DFT results

MnW3 (Fm-3m) by DFT-PBEsol (remark: doubtful) -> alloy formation energy referenced to the Im-3m phases of tungsten and manganese 98.47 meV/atom